Simulation summary

Calculations on melt-quenched amorphous Si27.3Mg3.8Ti3.5O65.4 with r2SCAN (remark: a learned potential made the glass) yield an energy of formation (E_form) of -2.929 eV per atom.

Calculations on melt-quenched amorphous Mg27.7Si15.6O52.1N4.5 with r2SCAN (remark: a learned potential made the glass) yield an energy of formation (E_form) of -2.742 eV per atom.

With r2SCAN+D3, we obtain for melt-quenched amorphous silicon-antimony-selenium (10 at.% Si, 18 at.% Sb and 72 at.% Se) (remark: a learned potential made the glass) an energy of formation (E_form) of -0.177 eV per atom.

With r2SCAN+D3, we obtain for melt-quenched amorphous gallium-antimony-tellurium-selenium (14 at.% Ga, 6 at.% Sb, 46.4 at.% Te and 33.6 at.% Se) (remark: a learned potential made the glass) an energy of formation (E_form) of -0.149 eV per atom.

Calculations on melt-quenched amorphous germanium-arsenic-selenium (5 at.% Ge, 51 at.% As and 44 at.% Se) with r2SCAN+D3 (remark: a learned potential made the glass) yield an energy of formation (E_form) of 0.000 eV per atom.

With r2SCAN, we obtain for amorphous Si47La27Y26 oxide (remark: a learned potential made the glass) an energy of formation (E_form) of -3.401 eV per atom.

Calculations on melt-quenched amorphous Si24.6Sc7.7Al2.8O64.9 with r2SCAN (remark: a learned potential made the glass) yield an energy of formation (E_form) of -3.068 eV per atom.

Calculations on melt-quenched amorphous Sr20.1Si15.2Sc5.7O59 with r2SCAN (remark: a learned potential made the glass) yield an energy of formation (E_form) of -3.240 eV per atom.

With r2SCAN+D3, we obtain for melt-quenched amorphous silicon-antimony-tellurium (17 at.% Si, 14 at.% Sb and 69 at.% Te) (remark: a learned potential made the glass) an energy of formation (E_form) of 0.020 eV per atom.

Calculations on melt-quenched amorphous Si21.4Al10.2Ti3.5O65 with r2SCAN (remark: a learned potential made the glass) yield an energy of formation (E_form) of -2.969 eV per atom.

With r2SCAN+D3, we obtain for melt-quenched amorphous germanium-silicon-arsenic-sulfur (26 at.% Ge, 10 at.% Si, 18 at.% As and 46 at.% S) (remark: a learned potential made the glass) an energy of formation (E_form) of -0.253 eV per atom.

Calculations on melt-quenched amorphous Si10.7Al10Y9.3Ta5.7O64.4 with r2SCAN (remark: a learned potential made the glass) yield an energy of formation (E_form) of -3.206 eV per atom.